Computed values

## hexagonal Mg2Os3Si in P6_3/mmc, no. 194
DFT (r2SCAN) results
density: 11.58 g/cm³
E_compound − E_competing phases: 172 meV atom⁻¹
cohesive energy per atom: 5.42 eV atom⁻¹
density of states at the Fermi energy: 0.54 per eV per atom

## CoTe3 in P-31m, (0001) surface, no spin
r2SCAN+rVV10 results
WF: 5.35 eV

## NaHf2TaN4 in R-3m, (01-18) surface
DFT (r2SCAN) results
surface energy: 1.25 J/m²

## rhombohedral Au2Ti6N5 in R-3m, no. 166
DFT (r2SCAN) results
remark: with spin-orbit coupling
E_compound − E_competing phases: 34 meV atom⁻¹

## orthorhombic Ca3HfSnO7 in Pmc2_1, no. 26
DFT (r2SCAN) results
volume: 13.2 Å^3/atom

## orthorhombic VCoAs in Pnma, no. 62
DFT (r2SCAN) results
density: 7.95 g/cm³
E_compound − E_competing phases: -1 meV atom⁻¹
cohesive energy per atom: 4.53 eV atom⁻¹

## monoclinic Mn3O2(TeO3)2 in C2/m, no. 12
r2SCAN+U+rVV10 results
shear modulus G: 33 GPa
modulus of elasticity: 84 GPa

## Sc3Ga5O12 in Ia-3d, neutral O vacancy
hybrid DFT (HSE06) results
change in total cell magnetization due to one vacancy: 0.00 μ_B

## Ir7Zn4Ge6 in Im-3m
DFT (r2SCAN) results
bulk modulus: 197 GPa

## tetragonal Nb4Ni14TlTe2 in I4/mmm, no. 139
DFT (r2SCAN) results
density: 8.93 g/cm³
cohesive energy per atom: 4.88 eV atom⁻¹
density of states at the Fermi energy: 0.526 per eV per atom

## cubic ScFeRh2 in Fm-3m, no. 225, (211) facet
DFT (r2SCAN) results
surface energy: 2.02 J/m²

## Cd31MoTe24Se8 in Cmm2
r2SCAN+rVV10 results
formation enthalpy: -0.51 eV atom⁻¹

## B11 TiAg in P4/nmm
DFT (r2SCAN) results
shear modulus G: 48 GPa
modulus of elasticity: 127 GPa

## rhombohedral CaTiO3 in R3c, no. 161
DFT (r2SCAN) results
formation enthalpy: -3.44 eV atom⁻¹
observed: CaTiO3 (Pnma): formation enthalpy = -1660.6 kJ/mol (298 K)

## monoclinic NdTaO4 in P2_1/c, no. 14
DFT (r2SCAN) results
remark: 4f levels left out
computed electronic band gap: 4.26 eV

## tetragonal MnCo4Al5 in P4/mmm, no. 123, neutral manganese vacancy (V_Mn)
DFT (r2SCAN) results
change in total cell magnetization due to one vacancy: 1.77 μ_B

## SbSe2 in C2/m
r2SCAN+rVV10 results
bulk modulus: 29 GPa

## Na2PtCuSn2 in P3m1
DFT (r2SCAN) results
formation enthalpy: -0.24 eV atom⁻¹

## orthorhombic Ba3AlO in Imma, no. 74
SCAN results
density: 4.65 g/cm³
density of states at the Fermi energy: 0.60 per eV per atom

## orthorhombic La3BN in Pnma, no. 62, (121) facet
DFT (r2SCAN) results
WF: 2.43 eV

## rhombohedral Ti2Bi2N in R-3m, no. 166
r2SCAN+rVV10 results
density: 8.95 g/cm³
E_compound − E_competing phases: 68 meV atom⁻¹
cohesive energy per atom: 4.81 eV atom⁻¹
density of states at the Fermi energy: 0.50 per eV per atom

## orthorhombic Ba2YPd3 in Cmcm, no. 63
DFT (r2SCAN) results
surface energy of the most stable facet and termination: 0.28 J/m²
work function of the most stable termination of the lowest-energy surface: 1.89 eV

## tetragonal ZrSiO in P4/nmm, no. 129
DFT-PBEsol results
density: 5.76 g/cm³
E_compound − E_competing phases: 252 meV atom⁻¹
density of states at the Fermi energy: 0.21 per eV per atom

## trigonal Al2O in P-3m1, no. 164
r2SCAN+rVV10 results
formation enthalpy: -1.70 eV atom⁻¹